DFT results

[r2SCAN+rVV10] a single Mn adatom on bare CoSi2(111), ending in a Si-Co-Si trilayer: shortest distance to an Co atom at the transition state of the lowest-barrier hop = 2.31 Å, height above the topmost atom of the clean surface at the saddle point of the lowest-barrier hop = 1.55 Å, q_Bader(TS), lowest-barrier hop = 0.71 e, Hirshfeld spin moment (absolute value) of the diffusing adatom at the top of the lowest hopping barrier = 4.47 Bohr magnetons